Calculated properties

| formula | space group | theory | remark | result |
|---|---|---|---|---|
| hcp Zn | - | HSE03 | doubtful: the k-mesh, or the interpolation on it, may be too coarse | average DOS within approximately ±0.2 eV of the Fermi level 0.200 states/eV per atom; Fermi velocity averaged over the Fermi surface 14.11 10⁵ m/s |
| Ti3Ni4 | I4/mmm | rMS-RPBEl | - | average DOS within approximately ±0.2 eV of the Fermi level 1.028 states/eV per atom |